{"formula": "Pr7C3Br10", "sg": "P-1, No. 2", "xc": "r²SCAN+rVV10", "remark": "4f levels left out", "calculated band gap [eV]": 0.00}
{"formula": "GaAu3Sr", "sg": "P63/mmc, No. 194", "xc": "DFT-r2SCAN", "average net Bader charge per Sr atom [e]": 1.48, "average net Bader charge per Au atom [e]": -0.71, "average net Bader charge per Ga atom [e]": 0.65}